Task: estimate the r²SCAN+rVV10//rev-vdW-DF2 result for the reaction IrCp(CO)2* → Ir(CO)2* + (Cp)* on Ir(211) precovered with 1.6 (Cp) per nm² (1.82 nm² cell) (remark: the same calculation in rev-vdW-DF2 missed its lab check on clean surfaces' barriers; no saddle, and the path may rise further).
Answer: Ea along the proposed path (from the adsorbed reactant) 0.11 eV and barrier along the proposed path, relative to the gas-phase reactant -5.05 eV